ordered GeS0.25Te0.25Se0.5 (space group #6)
functional: r²SCAN+rVV10
hole mass (harmonic mean over directions): 0.574 m_e

YSc3InN5 (yttrium scandium indium nitride) (space group #44)
functional: DFT-PBEsol
hole mass (harmonic mean over directions): 0.482 m_e

SrMgO4 (space group P21/c)
functional: DFT (LDA)
hole mass (harmonic mean over directions): 2.518 m_e

Sn3GeSSe7 (space group Pm), sheet, 2 layers
functional: DFT (LDA)
hole mass (harmonic mean over directions): 0.302 m_e

r-BN (space group R3m), sheet, 3 layers
functional: DFT-r2SCAN
hole mass (harmonic mean over directions): 1.165 m_e

Hf3Zr2S10 (space group C2/m)
functional: PBE+D3(BJ)
hole mass (harmonic mean over directions): 0.641 m_e

CuI (space group P4/nmm)
functional: DFT (LDA)
hole mass (harmonic mean over directions): 0.519 m_e
experimental value: CuI (γ, F-43m): hole mass 1.4 m_e

ordered Cs0.5K0.5TlO (space group #2)
functional: DFT-PBEsol
hole mass (harmonic mean over directions): 1.509 m_e
shear modulus (Hill average): 10.69 GPa
Young's modulus (Hill average): 27.15 GPa
highest zone-centre vibration of the computed cell: 357.1 cm⁻¹
energy of mixing from KTlO and CsTlO in the C2/m structure: 11.33 meV/atom
Poisson's ratio (Hill average): 0.270

ordered In0.5Ga0.5Se0.5Te0.5 (space group #160), sheet, 2-layer-thick film
functional: PBE+D3(BJ)
hole mass (harmonic mean over directions): 1.684 m_e

YSiGeTaO8 (space group #119)
functional: DFT-PBE
hole mass (harmonic mean over directions): 2.610 m_e
energy of mixing from YSi2TaO8 and YGe2TaO8 in the I-4m2 structure: 11.28 meV/atom

lanarkite-type Pb2MoO5
functional: DFT-r2SCAN
hole mass (harmonic mean over directions): 1.960 m_e

ordered NbBr3.5Cl0.5 (space group #8)
functional: PBE+D3(BJ)
remark: doubtful
hole mass (harmonic mean over directions): 6.589 m_e

Hf2ZrS2Se4 (space group #8)
functional: TPSS
hole mass (harmonic mean over directions): 0.348 m_e

InGaAl4P6 (indium gallium aluminum phosphide) (space group #156)
functional: DFT-PBEsol
hole mass (harmonic mean over directions): 0.365 m_e
shear modulus (Hill average): 43.86 GPa
Young's modulus (Hill average): 111.8 GPa
elastic constant C11: 149.2 GPa
elastic constant C12: 53.33 GPa
elastic constant C13: 44.27 GPa

SnGe2N4 (space group I-42d)
functional: DFT-PBE
remark: doubtful
hole mass (harmonic mean over directions): 2.100 m_e

LaVN2F2 (space group #74)
functional: PW91
remark: doubtful
hole mass (harmonic mean over directions): 1.414 m_e